compound & symmetry & functional & harmonic average of the effective mass of holes over crystal directions [m_e] & E_mix (ref. Sr2Cd2P3 and Ca2Cd2P3, both C2/m) [meV/atom] \\
\hline
Cd4CaSr3P6 & Cm, #8 & DFT (r2SCAN) & 0.376 & 9.055 \\